DFT results

Compound & System & Theory & Remark & Result \\
\hline
reaction Mo(cyclo[C(CHCH3)CHCHCHCHCH])(PhEt)* → Mo(PhEt)* + cyclo[C(CHCH3)CHCHCHCHCH]* on Mo(321) & PhEt: ethylbenzene & harmonic transition-state theory on r²SCAN+rVV10//rev-vdW-DF2 & the same calculation in rev-vdW-DF2 missed its lab check on barriers; close to its periodic image, so may depend on the cell's size; only an estimate, as no saddle converged & log10 of the forward rate constant in s⁻¹ (200 °C) -7.0; log10 of the forward rate constant in s⁻¹ (300 °C) -3.4; log10 of the forward rate constant in s⁻¹ (400 °C) -0.9 \\
reaction of adsorbed cyclo[C(CHCH)CHCHCHCHCH] with adsorbed O to adsorbed cyclo[C(CHCH)CCHCHCHCH] and OH on Ru(10-15) & - & harmonic transition-state theory on RPBE//rev-vdW-DF2 & - & log10 of the forward rate constant in s⁻¹ (200 °C, per site at unit coverages) -6.4; log10 of the forward rate constant in s⁻¹ (300 °C, per site at unit coverages) -2.9; log10 of the forward rate constant in s⁻¹ (400 °C, per site at unit coverages) -0.5; log10 of the backward rate constant in s⁻¹ (300 °C, per site at unit coverages) 0.9 \\
elementary step OBO* + * → BO* + O* on Rh(211) & - & harmonic transition-state theory on optB88-vdW//rev-vdW-DF2 & the same calculation in rev-vdW-DF2 missed its lab check on barriers; the barrier may be too low, as DFT didn't follow the whole path & log10 of the forward rate constant in s⁻¹ (200 °C) -3.6; log10 of the forward rate constant in s⁻¹ (300 °C) -0.7; log10 of the forward rate constant in s⁻¹ (400 °C) 1.3; log10 of the backward rate constant in s⁻¹ (300 °C, per site at unit coverages) 2.0 \\